Simulation summary

MgNi3C (space group Pm-3m) | DFT-PBEsol | formation energy: -0.17 eV per atom
Fe7Ni5 (space group P4/mmm) | DFT-r2SCAN | formation energy: -0.07 eV per atom
Ti4As2O11 (space group C2/c) | DFT-r2SCAN | formation energy: -2.69 eV per atom
alpha″-Fe8N | DFT-r2SCAN | formation energy: -0.06 eV per atom; vs measured: Fe8N (phase not stated): formation enthalpy -11.286 kJ/mol (298 K)
YHf3N4 (space group Pm-3m) | DFT-r2SCAN | formation energy: -1.86 eV per atom
InRuO4 (space group I4_1md) | DFT-r2SCAN | formation energy: -1.34 eV per atom
LaAu4Cd2 (space group I4/mmm) | DFT-r2SCAN | formation energy: -0.59 eV per atom
Sc24Al40O95Te (space group P1) | DFT-r2SCAN | formation energy: -3.42 eV per atom
Ba2MgB6O12 (space group R-3) | DFT-HSE06 | formation energy: -2.76 eV per atom
NdCoSi2 (space group Cmcm) | DFT-r2SCAN | formation energy: -0.71 eV per atom
Pb2CdTeO6 (space group C2/c) | DFT-HSE06 | formation energy: -1.08 eV per atom
Ag2HgSnTeSe3 (space group P1) | HSE06+D3 | formation energy: -0.24 eV per atom
tristrontium silicate (space group P4/ncc) | DFT-r2SCAN | formation energy: -3.22 eV per atom
X2-scandium oxyorthosilicate | DFT-HSE06 | formation energy: -3.44 eV per atom
PbGeS2 (space group Pmc21) | r2SCAN+rVV10 | formation energy: -0.48 eV per atom
Sr16BiCo7Nb8O48 (space group P-1) | r2SCAN+U | formation energy: -2.79 eV per atom